Calculated properties

The reaction O-WCl4* + H2O + H2O → O-WCl3(OH)* + HCl + H2O (co-reactant's ligand exchange; following O-H* + WCl5 → O-WCl4* + HCl; the grafted W is bonded to one O and one OH of the surface) on α-cristobalite SiO2(101) surface with a single-silanol density of 4.9 nm⁻² (1.63 nm² cell) was studied in transition-state theory on r2SCAN+rVV10 (remark: this method missed its lab check on barriers; a higher saddle may lie on the way; a lower path may exist; the products lie above the transition state; the saddle may be that of another motion), where its log k (base 10, s⁻¹) referenced to the adsorbed state, T = 100 °C equals -2.0, its log k (base 10, s⁻¹) referenced to the adsorbed state, T = 200 °C equals 1.7, its log k (base 10, s⁻¹) referenced to the adsorbed state, T = 300 °C equals 4.0 and its log k (base 10, s⁻¹) referenced to the adsorbed state, T = 400 °C equals 5.7. Within HISS, Sn on Hf's site next to Ta on Hf's site in monoclinic HfO2 in P21/c (net spin 1 μB at charge -2 and 2 μB at charge -3) (remark: the pair isn't bound at some charges; such values missed their lab check) is found to have a Franck–Condon relaxation energy in charge state -2 after a vertical transition from charge state -3 of 0.93 eV, a HR factor, q = -2, starting at the q = -3 geometry of 17, an energy of the effective phonon mode at charge -2, 1D configuration coordinate for the -2/-3 transition of 46 meV, a Franck–Condon relaxation energy in charge state -3 after a vertical transition from charge state -2 of 0.86 eV, a HR factor, q = -3, starting at the q = -2 geometry of 17 and an energy of the effective phonon mode at charge -3, 1D configuration coordinate for the -2/-3 transition of 44 meV. gaseous SnH3(SiMe3) (name: trihydrido(trimethylsilyl)tin) was studied in binary-encounter-Bethe (BEB) theory on G0W0 levels//ωB97X-D3(BJ) (remark: this method missed its lab check), where its maximum total EI cross section equals 18.8 Å². Within rev-vdW-DF2, the reaction Rh(hfac)(CO)2* → Rh(CF3C(O)CC(CF3)O)(CO)2* + H* on Rh(100) (hfac: hexafluoroacetylacetonate) is found to have a C–H distance in the transition state, breaking bond of 1.62 Å, a modulus of the imaginary harmonic frequency of the transition structure on a rigid slab of 853 cm^-1, a q_ads(TS), net Bader charge of -1.01 e and a zero-point vibrational energy correction to the forward reaction barrier of -0.16 eV. Within DFT (PBEsol), the band of the symmetric C-H stretch of CH2 bonded to C and Zn (one mode per cell) at the reacting site after the step O-SiMe3* + ZnEt2 → O-ZnEt* + SiMe3Et (earlier: SiMe3(NMe2) binds at O-H and loses NMe2 as HNMe2) on hydroxylated α-Al2O3(0001) (15.3 bridging OH/nm²) (1.4 nm² cell) (remark: not checked against measurements; another conformer than in r2SCAN+rVV10; the product may have lower forms) is found to have an infrared intensity I⊥ (per cell, field perpendicular to the surface plane) of 5.5 km/mol. Within DFT (PBEsol), ZrO2, polar orthorhombic phase (Pca21) ((101) film at +2% biaxial strain, uniform polarization reversal with oxygen crossing the cation planes, through Pbcm) (remark: the same calculation in r2SCAN+rVV10 missed its lab check; real films switch at far lower fields) is found to have an intrinsic coercive field for forward switching, from the steepest slope of the energy path of 16.3 MV/cm and an intrinsic coercive field from max. dE/dP along the path, backward switching of 16.2 MV/cm. The etch step (*Si)(*SiF)2SiF + F2(g) → (*Si)(*SiF)SiF2 + *SiF2 (F2 breaking the Si-Si chain bond) on F-terminated Si(110) (one F per surface Si atom) (1.25 nm² cell) was studied in transition-state theory on r2SCAN+rVV10 (remark: this method missed its lab check on barriers; a lower path may exist; for an etchant aimed at that atom, though a free one may go elsewhere), where its log base 10 of the number of barrier crossings per second per open site from the gas at 25 °C and 1 Torr equals 3.3, its log base 10 of the number of barrier crossings per second per open site from the gas at 250 °C and 1 Torr equals 3.4, its log base 10 of the number of barrier crossings per second per open site from the gas at 600 °C and 1 Torr equals 3.6, its decadic logarithm of the barrier-crossing rate constant in s⁻¹ from the adsorbed state at 25 °C equals 10.2 and its decadic logarithm of the barrier-crossing rate constant in s⁻¹ from the adsorbed state at 250 °C equals 11.1.